HSE06+D3(BJ) predicts that vanadium diselenide (P63/mmc) (using the VS2 cell parameters) has a net magnetic moment μ of 0.32 Bohr magnetons per atom. LDA (VWN) gives hcp Ni (P63/mmc) (+4.5% shear strain between [1-100] and [11-20]) a net magnetic moment μ of 0.61 Bohr magnetons per atom. Experiment gives unstrained Ni (Fm-3m) a saturation moment per atom of 0.606 μB (extrapolated to 0 K). r²SCAN+rVV10 gives KLu2FeS6 (R-3) a net magnetic moment μ of 0.29 Bohr magnetons per atom. HISS gives BiFeB2O6 (R-3) (remark: not the ground state) a net magnetic moment μ of 0.50 Bohr magnetons per atom.